compound & symmetry & method & effective mass of electrons at an angle of 7° to [101] [m0] & effective mass of electrons at an angle of 8° to [10$\bar{1}$] [m0] & m$_{e}$* along b [m0] \\
\hline
C$_{7}$H$_{7}$Br$_{2}$N & P2$_{1}$/c & r2SCAN+rVV10 & 0.82 & 3.0 & 3.3 \\